First-principles data

Within SevenNet-0 (machine-learned potential), In substituting for Hg in HgGa2Se3Te [P1] (1 in 5) is found to have a substitution energy of -0.64 eV.
The point defect Pd_Pt in Zr-Pt-In compound ZrPtIn₅ [No. 123] (1 of 4 replaced) was studied in r2SCAN+rVV10, where its substitution energy equals 0.14 eV.
Ge substituting for Al (next to 3 Ag, 5 Al and 5 Cu) in AgCu2Al5 [Cm] (1 in 15) was studied in r2SCAN meta-GGA, where its substitution energy equals 0.80 eV.
Ba substituting for Rb in CsRb2MgBr5 [Immm] (1 in 8) was studied in HSE06 hybrid DFT (remark: doubtful: it includes the strain energy of another functional's geometry), where its substitution energy equals 0.69 eV.